DFT results

At the HSE06 hybrid DFT level, the Mg$_{\mathrm{Al}}$–N$_{\mathrm{O}}$ pair in corundum (Al$_{2}$O$_{3}$) (charge -1, spin 1/2, about C1 symmetry, nucleus: Al with 5 O at 1.88 to 1.97 Å and 1 N at 1.96 Å, 1.96 Å from the atom with the most spin) (remark: the isotropic part lacks core polarization) shows a ²⁷Al principal hyperfine constant A$_{ii}$ (smallest in magnitude) of -11.3 MHz, a principal ²⁷Al hyperfine coupling of second-largest magnitude of -16.0 MHz and a principal ²⁷Al hyperfine coupling of largest magnitude of -16.1 MHz.
At the DD-r2SCAN level, the Hf$_{\mathrm{Si}}$–Mg$_{\mathrm{Si}}$ pair in β-Si$_{3}$N$_{4}$ (P6$_{3}$/m, #176) (total magnetic moment 0 μB for q = 0 and 1 μB for q = -1) (remark: one vibration describes it poorly; such values missed their lab check) shows an effective vibrational energy ħΩ of the charge 0 state along the 0/-1 configuration coordinate of 83 meV, a Huang–Rhys factor for lattice relaxation after the charge-state change 0 → -1, evaluated in charge state -1 of 100, an effective vibrational energy ħΩ of the charge -1 state along the 0/-1 configuration coordinate of 35 meV and a luminescence band width at 0 K for capture of an electron by the defect with charge 0 of 0.68 eV.
According to rev-vdW-DF2, SiH3SiH2SiH2 adsorbed on Si-terminated TaSi2(10-12) precovered with 11.8 Si per nm² (1.53 nm² cell) (remark: this method missed its lab check on clean surfaces; an adsorbed state may be short-lived) has a change in E$_{ads}$ with respect to the pristine surface (positive = less strongly bound) of 0.57 eV.
At the HSE06 on r2SCAN geometries level, a Ga atom (bonded to 5 O; 2.66 Å from the defect) at an O vacancy with one H 3.0 Å away (charge +1; as H on metal; the missing O was bonded to 2 In and 2 Ga; the metals nearest to the vacant site are In at 2.2 Å, Ga at 2.4 Å, Ga at 2.4 Å, In at 2.8 Å and Ga at 3.4 Å) in amorphous indium-gallium oxide (1:1 In:Ga) (remark: such values missed their lab check; a learned potential made the glass; the sign means little, as η is near 1) shows a C_Q(⁷¹Ga) of 14.0 MHz.
At the RPBE//rev-vdW-DF2 level, CH$_{3}$CH$_{2}$I* → CH$_{3}$CHI* + H* on Ru(0001) with 1.9 chd per nm² (1.59 nm² cell, chd: 1,3-cyclohexadiene) (remark: not checked against measurements; an adsorbed state may be short-lived) shows a reaction energy for separately adsorbed reactants and products of 1.66 eV.
According to r2SCAN on r2SCAN+rVV10 geometries, one triplet O2 molecule in amorphous phase of Ta$_{2}$O$_{5}$ (remark: not checked against measurements; a learned potential made the glass; the search can miss sites where the gas takes an electron or reacts; in some cells the barrier is only a lower bound for its path, or one of the path's saddles is unconfirmed, so the barrier may be too low, or a lower path may be missing, or the gas only turns or shifts at the saddle, or the top is approximate, as no saddle converged) has a median of E$_{TS}$ − E$_{gas}$ for permeation over 5 cells (TS: highest point of the easiest path through the glass, gas: free-gas reference state) of 2.36 eV and a median migration energy E$_{m}$ of 5 model cells (deepest site to the peak of the lowest-barrier path across the glass) of 2.06 eV.
At the PBEsol on rescaled r2SCAN geometries level, (100) cleavage of AlSb (F$\bar{4}$3m, #216) (interlayer spacing 1.54 Å at the cut, Al termination on one face and Sb on the other) (remark: not checked against measurements; may depend on the slab's thickness) shows an unrelaxed work of separation (both surfaces combined) of 3.05 J m-2.
At the ωB97M-V//r2SCAN+rVV10 level, the reaction H2O(g) + C2H5* → OH* + C2H6(g) (exchange with a surface group; the molecule's H atom bonds to the surface group's C atom, and the rest of the molecule stays on the surface) at a surface Al atom on otherwise clean AlN(10$\bar{1}$0) surface (H on an adjacent N, 1.23 nm² surface cell) (remark: not checked against measurements) shows an E$_{rxn}$ (separated products vs. separated reactants) of -1.21 eV.